First-principles data

With PBEsol+DMFT, we obtain for NbIrGa5 (space group P4/mmm) (at 15 GPa) a highest long-lived on-site d-electron moment in the paramagnetic (PM) phase of 0.191 μ_B, a largest unscreened (instantaneous) d-shell local moment of 1.732 μ_B and an effective mass enhancement of 1.080. With PBEsol+DMFT, we obtain for Pt3Ni5 (space group R-3m) (at 2.5 GPa) a highest long-lived on-site d-electron moment in the paramagnetic (PM) phase of 0.460 μ_B, a largest unscreened (instantaneous) d-shell local moment of 1.060 μ_B and an effective mass enhancement of 2.301. Calculations on VPtSSe3 (space group P3m1) (on the lattice of TaPtSSe3) with PBEsol+DMFT yield a highest long-lived on-site d-electron moment in the paramagnetic (PM) phase of 1.159 μ_B, a largest unscreened (instantaneous) d-shell local moment of 2.046 μ_B and an effective mass enhancement of 1.962. With PBEsol+DMFT, we obtain for MgTaCo2 intermetallic (space group Fm-3m) a highest long-lived on-site d-electron moment in the paramagnetic (PM) phase of 0.362 μ_B, a largest unscreened (instantaneous) d-shell local moment of 1.427 μ_B and an effective mass enhancement of 1.640. With PBEsol+DMFT, we obtain for Cs2MoBr5I (space group I4mm) (-2.25% biaxial strain in the (001) plane, other dimensions held) a highest long-lived on-site d-electron moment in the paramagnetic (PM) phase of 1.885 μ_B, a largest unscreened (instantaneous) d-shell local moment of 2.349 μ_B and an effective mass enhancement of 3.080. With PBEsol+DMFT, we obtain for MnMoO4 (space group P4/nbm) (remark: not the ground state) a highest long-lived on-site d-electron moment in the paramagnetic (PM) phase of 4.830 μ_B and a largest unscreened (instantaneous) d-shell local moment of 4.848 μ_B. With PBEsol+DMFT, we obtain for Ba3MnSb2O6 (space group P-3m1) (at 9 GPa) a highest long-lived on-site d-electron moment in the paramagnetic (PM) phase of 4.682 μ_B and a largest unscreened (instantaneous) d-shell local moment of 4.717 μ_B. With PBEsol+DMFT, we obtain for MnAu4Mg3 intermetallic (space group I4/mmm) (+1.5% biaxial strain in the (001) plane) a highest long-lived on-site d-electron moment in the paramagnetic (PM) phase of 3.685 μ_B and a largest unscreened (instantaneous) d-shell local moment of 3.777 μ_B. Calculations on CuAl2-type FeSn2 (-2.4% biaxial strain in the (001) plane) with PBEsol+DMFT yield a highest long-lived on-site d-electron moment in the paramagnetic (PM) phase of 0.999 μ_B, a largest unscreened (instantaneous) d-shell local moment of 1.912 μ_B and an effective mass enhancement of 2.545. Calculations on Nb2Cr3Fe intermetallic (space group R-3m) with PBEsol+DMFT yield a highest long-lived on-site d-electron moment in the paramagnetic (PM) phase of 0.658 μ_B, a largest unscreened (instantaneous) d-shell local moment of 1.984 μ_B and an effective mass enhancement of 1.389. Calculations on Co2GaGe (space group Fm-3m) (+1.5% uniaxial strain along [111]) with PBEsol+DMFT yield a highest long-lived on-site d-electron moment in the paramagnetic (PM) phase of 0.344 μ_B, a largest unscreened (instantaneous) d-shell local moment of 1.373 μ_B and an effective mass enhancement of 1.650. With PBEsol+DMFT, we obtain for Cr2ZnGa intermetallic (space group I4/mmm) a highest long-lived on-site d-electron moment in the paramagnetic (PM) phase of 0.550 μ_B, a largest unscreened (instantaneous) d-shell local moment of 2.134 μ_B and an effective mass enhancement of 1.380. With PBEsol+DMFT, we obtain for ZrCoZn5 intermetallic (space group P4/mmm) a highest long-lived on-site d-electron moment in the paramagnetic (PM) phase of 0.348 μ_B, a largest unscreened (instantaneous) d-shell local moment of 1.348 μ_B and an effective mass enhancement of 1.285. Calculations on Ta2MoOs (space group Fm-3m) (+1.5% biaxial strain in the (111) plane) with PBEsol+DMFT yield a highest long-lived on-site d-electron moment in the paramagnetic (PM) phase of 0.050 μ_B, a largest unscreened (instantaneous) d-shell local moment of 1.660 μ_B and an effective mass enhancement of 1.027. With PBEsol+DMFT, we obtain for IrNi2Cu2 intermetallic (space group Imm2) a highest long-lived on-site d-electron moment in the paramagnetic (PM) phase of 0.281 μ_B, a largest unscreened (instantaneous) d-shell local moment of 1.045 μ_B and an effective mass enhancement of 1.504. With PBEsol+DMFT, we obtain for L12 Fe3Ga a highest long-lived on-site d-electron moment in the paramagnetic (PM) phase of 1.662 μ_B and a largest unscreened (instantaneous) d-shell local moment of 2.260 μ_B.